CdIn2GeBi4 in I-42m; WC; density of states within about 0.2 eV of the Fermi level: 0.132 states/eV per atom